First-principles data

- Bi4Se4I3Cl [Cm]: r2SCAN+D3(BJ) computed energy band gap 1.5 eV